First-principles data

## amorphous SiO2 with 4.1 OH per nm², reaction O-H* + O-Mg(OH)* → (O)2Mg* + H2O (condensation; following O-H* + MgCp2 → O-Mg(C5H5)* + CpH and then O-Mg(C5H5)* + H2O → O-Mg(OH)* + CpH; the grafted Mg is bonded to one O and two OH of the surface), 1.45 nm² cell
rev-vdW-DF2//r2SCAN+rVV10 results
remark: not checked against measurements; one patch of a glass that a learned potential made; the starting surface has a lower form
energy of the separated products relative to the initial state: 0.90 eV
ΔE_r to the adsorbed state, before desorption: -0.10 eV
E_des of the gas-phase product: 1.00 eV